Compound & Symmetry & System & Method & Remark & Average electron effective mass [m0] \\
\hline
C22H8NiO6S12 & P21/c & - & rVV10 & doubtful: the result may have an error that comes from the set-up or the analysis & 2.08 \\
ordered In0.8Al0.2P0.4Sb0.6 & #5 & +3.6% shear deformation between [001] and [010] & HSE06 & - & 0.06 \\
ZrSn2S4Se2 & #12 & - & rev-vdW-DF2 & doubtful: the gap is so narrow that the bands may be inverted & 0.80 \\
magnesite (MgCO3) & R-3c & - & vdW-DF2 & - & 1.23 \\
ordered Cd0.375Zn0.625Se0.5Te0.5 & #160 & - & r2SCAN & - & 0.10 \\
Sr2ZrPtO6 & #87 & - & PBEsol & doubtful & 0.43 \\
KPb2F5 & #139 & - & LDA & - & 0.50 \\
ordered Cs0.5Rb0.5LiCdTe2 & #21 & - & r2SCAN & - & 0.20 \\